## FrK2F3 (P-3m1), +2.4% uniaxial strain along [0001]
SG4 results
lowest zone-center optical phonon frequency (negative if imaginary): 45.99 cm-1
mean clamped-ion dielectric constant: 2.241
mean long-wavelength refractive index: 1.497
ne − no: -0.035

## Al₂PAsO₈ (Cmmm, orthorhombic), in the unit cell of Al₂PSbO₈
DFT-PBEsol results
lowest zone-center optical phonon frequency (negative if imaginary): 202.0 cm-1

## CaMgAsCl (R3̄m, rhombohedral), at 6 GPa
DFT (LDA) results
lowest zone-center optical phonon frequency (negative if imaginary): 93.89 cm-1

## silver oxide (Ag₄O₃) (I4₁/amd, tetragonal)
MACE-MPA-0 (machine-learned potential) results
lowest zone-center optical phonon frequency (negative if imaginary): 13.70 cm-1

## rubidium cadmium indium chloride (RbCdInCl₆) (P312, trigonal)
DFT-r2SCAN results
lowest zone-center optical phonon frequency (negative if imaginary): 49.54 cm-1
mean clamped-ion dielectric constant: 2.635
mean long-wavelength refractive index: 1.623
ne − no: -0.105

## Si₃Ge₅ (Pmm2, orthorhombic)
GFN1-xTB (tight binding) results
lowest zone-center optical phonon frequency (negative if imaginary): 64.27 cm-1

## MnRh₂Ga intermetallic (Fm3̄m, cubic), uniaxially strained by +1.5% along [001]
MACE-MPA-0 (machine-learned potential) results
lowest zone-center optical phonon frequency (negative if imaginary): 177.1 cm-1

## AgCuHgSnS₄ (I4̄, tetragonal)
WC results
lowest zone-center optical phonon frequency (negative if imaginary): 24.59 cm-1

## anhydrite (calcium sulfate) (Cmcm, orthorhombic), uniaxially strained by -0.8% along [100]
DFT-r2SCAN results
lowest zone-center optical phonon frequency (negative if imaginary): 61.71 cm-1
average κL at 300 K: 5.952 W/mK
lattice thermal conductivity (κxx + κyy + κzz)/3 at 300 K with one isotope per element: 6.000 W/mK
measured: unstrained CaSO4 (anhydrite, Cmcm): thermal conductivity = 4.76 W/(m K) (polycrystal, 298 K, average over crystal orientations)

## copper indium gallium sulfide (Cu₂InGaS₄) (I4̄2m, tetragonal)
DFT-PBEsol results
lowest zone-center optical phonon frequency (negative if imaginary): 70.25 cm-1
average κL at 300 K: 10.69 W/mK
in-plane (⊥ c) lattice thermal conductivity at 300 K: 11.28 W/mK
c-axis component of the lattice thermal conductivity tensor at 300 K: 9.521 W/mK
lattice thermal conductivity (κxx + κyy + κzz)/3 at 300 K with one isotope per element: 10.78 W/mK

## sodium platinum iodide (Na₂PtI₆) (R3̄, rhombohedral), uniaxially strained by +3% along [112̄0]
PET-OMat-S+D3(BJ) (machine-learned potential) results
lowest zone-center optical phonon frequency (negative if imaginary): 39.48 cm-1

## cubic perovskite BaMoO3 (Pm-3m), -1% uniaxial strain along [001]
DFT-r2SCAN results
lowest zone-center optical phonon frequency (negative if imaginary): 145.0 cm-1

## Mg2SnGeN4 (Pmn21), -0.5% uniaxial strain along [100]
DFT-r2SCAN results
lowest zone-center optical phonon frequency (negative if imaginary): 106.7 cm-1
mean clamped-ion dielectric constant: 5.107
mean long-wavelength refractive index: 2.260

## ellisite (Tl₃AsS₃)
DFT-r2SCAN results
lowest zone-center optical phonon frequency (negative if imaginary): 27.51 cm-1
average κL at 300 K: 0.298 W/mK
in-plane (⊥ c) lattice thermal conductivity at 300 K: 0.299 W/mK
c-axis component of the lattice thermal conductivity tensor at 300 K: 0.294 W/mK
lattice thermal conductivity (κxx + κyy + κzz)/3 at 300 K with one isotope per element: 0.297 W/mK

## TlMgScCl6 (P312)
PET-OMat-S (machine-learned potential) results
lowest zone-center optical phonon frequency (negative if imaginary): 35.33 cm-1

## barium zinc indium germanide (BaZnIn₂Ge) (Imm2, orthorhombic)
DFT-PBEsol results
lowest zone-center optical phonon frequency (negative if imaginary): -31.93 cm-1